h-BN (space group P63/mmc, #194), interstitial Pd atom
functional: r2SCAN+rVV10
QTAIM charge of the Pd atom with the defect in the +2 charge state: 0.70 e
QTAIM charge of the Pd atom with the defect in the +1 charge state: 0.45 e
QTAIM charge of the Pd atom with the defect in the 0 charge state: 0.10 e
QTAIM charge of the Pd atom with the defect in the -2 charge state: -0.46 e